formula  space group  system  method  remark  result
(101) surface of α-cristobalite SiO₂ with 4.9 Q³ silanols/nm²  -  loss peak (mostly the antisymmetric deformation of CH3 bonded to Si) in the infrared difference spectrum (after less before, reacting groups only, field normal to the surface, 20 cm-1 line width) of the step O-SiMe3* + WF6 → O-WF5* + SiMe3F (earlier: SiMe3(NMe2) binds at O-H and loses NMe2 as HNMe2), slab model with a cell area of 1.6 nm²  r2SCAN+rVV10  such values missed their lab check in r2SCAN+rVV10; the product may have lower forms  wave number (harmonic) 1464 cm⁻¹
(10-10) face of beta-Si₃N₄ carrying 4.5 NH₂ sites and 4.5 NH sites per nm²  -  band of the Si-C stretch of CH3 bonded to Si (mixed with the rock of CH3 bonded to Si; 3 modes per cell) at the reacting site after the step N-H* + SiMe3(NMe2) → N-SiMe3* + HNMe2, slab model with a cell area of 1.3 nm²  DFT-PBEsol  such values missed their lab check in r2SCAN+rVV10; the product may have lower forms  intensity-weighted band centre (harmonic) 665 cm⁻¹
molybdenite (molybdenum(IV) sulfide)  No. 194  pair made of Ti substituting for Mo and N substituting for S, 2H polytype, at the measured lattice, charge -1, Cs symmetry, local vibrational mode: the 3rd highest of 5  DFT-r2SCAN  -  wave number within the harmonic approximation 522 cm⁻¹; harmonic vibrational frequency with the defect's ¹⁴N replaced by ¹⁵N 506 cm⁻¹
hydroxylated monoclinic HfO2(001), with 7.6 bridging OH per nm²  -  band of the bend of OH bonded to two Hf (the 3rd highest in wavenumber of 5 such; 3 modes per cell) at the reacting site before the step O-H* + HfCl4 → O-HfCl3* + HCl, 1.1 nm² cell  rev-vdW-DF2  such values missed their lab check in r2SCAN+rVV10; less sure, as it couples to atoms that were held  intensity-weighted band centre (harmonic) 628 cm⁻¹
hydroxylated α-Al2O3(0001), with 15.3 bridging OH per nm²  -  band of the wag of SiH2 bonded to Cl and O (mixed with the scissor of SiH2 bonded to Cl and O; one mode per cell) at the reacting site after the step O-H* + SiH2Cl2 → O-SiH2Cl* + HCl, 1.4 nm² cell  rev-vdW-DF2  such values missed their lab check in r2SCAN+rVV10; the product may have lower forms  wave number (harmonic) 886 cm⁻¹
pristine Mo(110) slab  -  band of the bend of CH bonded to two C and Co (the 2nd highest in wavenumber of 6 such; one mode per cell) at the reacting site after the step CoCp(CO)2 → Co(C5H5)(CO)* + CO*, slab model with a cell area of 1.1 nm²  DFT-PBEsol  such values missed their lab check in r2SCAN+rVV10; the product may have lower forms  wave number (harmonic) 1204 cm⁻¹
amorphous InGaZnO4 with 6.9 OH per nm²  -  gain peak (mostly the bend of OH bonded to Ga and In) in the infrared difference spectrum (after less before, reacting groups only, field normal to the surface, 20 cm-1 line width) of the step O-MoO2Cl* + H2O → O-MoO2(OH)* + HCl (earlier: MoO2Cl2 binds at O-H and loses Cl as HCl), 1.2 nm² cell  r2SCAN+rVV10  such values missed their lab check in r2SCAN+rVV10; one small patch, and a learned potential made the glass; the product may have lower forms  wave number (harmonic) 1067 cm⁻¹